With GGA-PBEsol, we obtain for trigonal TaNb2Ru9 (#164) (-1.6% biaxial strain in the (10-10) plane) a c-axis lattice parameter of 6.567 Å, a calculated density of 12.61 g/cm³, a mean distance to the closest neighbouring atom of 2.679 Å, a shortest Nb–neighbor distance in the first coordination shell of 2.679 Å, a distance from Nb to its farthest first-shell neighbor of 2.738 Å and a strain component in the direction normal to (10-10) of 1.242 %.